crystal; system; functional; result
cluster of 4 Sb atoms on a single layer of 1T-PtSe2; lowest heaped or upright form; r2SCAN+rVV10; "shortest Sb-Sb bond length in the cluster 2.82 Å; shortest distance to a surface Se atom 3.73 Å; Bader net charge on the supported cluster (positive = electron-deficient) 0.11 e; μ_spin(cluster), Hirshfeld 0.0 μB; metal–support adhesion energy of the whole cluster, with the free cluster held in its adsorbed shape (positive if bound) 0.61 eV"
cluster of 4 Sb atoms on a single layer of 1T-SnS2; lowest heaped or upright form; r2SCAN+rVV10; "shortest Sb-Sb bond length in the cluster 2.82 Å; shortest distance to a surface S atom 3.78 Å; Bader net charge on the supported cluster (positive = electron-deficient) 0.12 e; μ_spin(cluster), Hirshfeld 0.0 μB; metal–support adhesion energy of the whole cluster, with the free cluster held in its adsorbed shape (positive if bound) 0.49 eV"